First-principles data

SCAN predicts that a neutral S vacancy (site 2 of 3) in Ga4SeS3 (P3m1) (under -2.4% of biaxial strain in the (0001) plane, 32-atom cell, from the pure elements) (remark: doubtful: it includes the strain energy of another functional's geometry) has an E<sub>f</sub> of 3.05 eV.
PET-MAD-S 1.6 (machine-learned potential) gives a neutral O vacancy (4-fold site) in monoclinic HfO2 (P21/c) (24-atom cell, Hf-rich) an E<sub>f</sub> of 1.58 eV.
DFT (PBEsol) predicts that H<sub>i</sub><sup>0</sup> in MgNiO<sub>2</sub> (R-3m) (28-atom cell, from the pure elements) has an E<sub>f</sub> of 1.38 eV.
MACE-MPA-0 (machine-learned potential) gives O<sub>i</sub><sup>0</sup> in Al<sub>3</sub>PAs<sub>2</sub> (P3m1) (36-atom cell, from the pure elements) an E<sub>f</sub> of -2.18 eV.